Calculated properties

Sc2AlN3 (C2/c), (010) surface, 4.6 Å film by PET-OMat-S (machine-learned potential) → surface energy σ 2.7 J m⁻²